PET-MAD-S 1.6 (machine-learned potential) gives Zr2SiGeO8 (I-4) an ω_max(Γ) of the simulation cell of 838.3 cm-1 and a mixing energy relative to ZrGeO4 and ZrSiO4 in the I41/a structure of 4.819 meV/atom.
DFT-PBE gives zinc-blende CdS (F-43m) an ω_max(Γ) of the simulation cell of 272.4 cm-1.
PET-OMat-S (machine-learned potential) gives AlSi2 (R-3m) an ω_max(Γ) of the simulation cell of 379.8 cm-1.
r2SCAN+D3(BJ) gives ordered K2Se2.5S0.5 (Cm) an ω_max(Γ) of the simulation cell of 346.7 cm-1 and a mixing energy relative to K2S3 and K2Se3 in the Cmc21 structure of 17.00 meV/atom.
DFT-r2SCAN predicts that Cs2Cd2I5Br (I4/mmm) has an ω_max(Γ) of the simulation cell of 139.9 cm-1.
MACE-MPA-0 (machine-learned potential) predicts that GeSc2S4 (I-4m2) has an ω_max(Γ) of the simulation cell of 282.8 cm-1.
PET-OMAD-S (machine-learned potential) predicts that ZnCdSe2 (P-4m2) has an ω_max(Γ) of the simulation cell of 201.3 cm-1 and a mixing energy relative to CdSe and ZnSe in the F-43m structure of 12.05 meV/atom.
SevenNet-0 (machine-learned potential) gives ScBi3O4Se2 (Amm2) an ω_max(Γ) of the simulation cell of 533.7 cm-1.
DFT-PBEsol gives Ba2ZrPbO6 (I4/m) an ω_max(Γ) of the simulation cell of 719.8 cm-1 and a mixing energy relative to BaPbO3 and BaZrO3 in the I4/mcm structure of -9.560 meV/atom.
PET-OMat-S (machine-learned potential) gives Hf2TiVO8 (C222) an ω_max(Γ) of the simulation cell of 827.2 cm-1.
PET-OMAD-S (machine-learned potential) predicts that ordered Sn0.25Si0.75 (P3m1) has an ω_max(Γ) of the simulation cell of 443.1 cm-1 and a mixing enthalpy (reference states: Si and Sn, both in space group P63/mmc) of 126.4 meV/atom.
PBEsol+D3(BJ) predicts that In2AlGaO6 (R3) has an ω_max(Γ) of the simulation cell of 659.4 cm-1 and a mixing energy relative to InGaO3 and InAlO3 in the R32 structure of -1.280 meV/atom.
MACE-MPA-0 (machine-learned potential) predicts that BaSr3Sn4O12 (P-42m) has an ω_max(Γ) of the simulation cell of 708.1 cm-1.
DFT-PBEsol gives HfSi2N4 (I-42d) an ω_max(Γ) of the simulation cell of 907.5 cm-1.
MACE-MPA-0 (machine-learned potential) predicts that RbNaTa4O12 (F-43m) has an ω_max(Γ) of the simulation cell of 810.6 cm-1.
DFT-PBEsol predicts that ordered Ga0.5Al0.5P (Pmn21) has an ω_max(Γ) of the simulation cell of 441.2 cm-1.
DFT-PBEsol gives KInSe2 (I-42d) an ω_max(Γ) of the simulation cell of 222.0 cm-1.
PBE+SOC gives K4I3Cl (Pm-3m) an ω_max(Γ) of the simulation cell of 122.3 cm-1.
DFT-PBE predicts that cubic hafnium oxide has an ω_max(Γ) of the simulation cell of 685.8 cm-1.
DFT-PBEsol predicts that defect chalcopyrite cadmium gallium telluride has an ω_max(Γ) of the simulation cell of 218.3 cm-1.
GFN1-xTB (tight binding) gives Si (silicon) an ω_max(Γ) of the simulation cell of 439.9 cm-1.
PET-OMat-S+D3(BJ) (machine-learned potential) predicts that Cd4Ca4As3PCl4 (P-6m2) has an ω_max(Γ) of the simulation cell of 260.2 cm-1 and a mixing energy relative to CdCaAsCl and CdCaPCl in the P-6m2 structure of -0.147 meV/atom.
DFT-PBE predicts that CdSc2Se4 (P-42m) has an ω_max(Γ) of the simulation cell of 274.1 cm-1.
DFT-PBEsol gives zinc-blende ZnSe (F-43m) an ω_max(Γ) of the simulation cell of 215.3 cm-1.
DFT-r2SCAN predicts that CaAg3 (Pm-3m) has an ω_max(Γ) of the simulation cell of 195.4 cm-1 and a mixing enthalpy (reference states: Ca and Ag, both in space group Fm-3m) of -110.2 meV/atom.
PET-OMat-S+D3(BJ) (machine-learned potential) predicts that KNa2Nb3S9 (P3m1) has an ω_max(Γ) of the simulation cell of 477.6 cm-1.
PET-OMat-S (machine-learned potential) predicts that NaAu3 (Fm-3m) has an ω_max(Γ) of the simulation cell of 215.2 cm-1.
DFT-PBE predicts that ordered Al0.75Ga0.25As (P-43m) has an ω_max(Γ) of the simulation cell of 364.0 cm-1 and a mixing energy relative to GaAs and AlAs in the F-43m structure of 2.032 meV/atom.
DFT-PBEsol predicts that a nanosheet of In3AlGa2Se6 has an ω_max(Γ) of the simulation cell of 351.6 cm-1.
PET-OMat-S (machine-learned potential) predicts that ordered CdSe0.5S0.5 (P-4m2) has an ω_max(Γ) of the simulation cell of 252.6 cm-1 and a mixing energy relative to CdS and CdSe in the F-43m structure of 5.672 meV/atom.
PET-MAD-S 1.6 (machine-learned potential) gives Ag2Au3In5 (Pm) an ω_max(Γ) of the simulation cell of 161.5 cm-1.
PET-OMat-S (machine-learned potential) gives In3GaN4 (P-43m) an ω_max(Γ) of the simulation cell of 569.4 cm-1 and a mixing energy relative to InN and GaN in the F-43m structure of 29.68 meV/atom.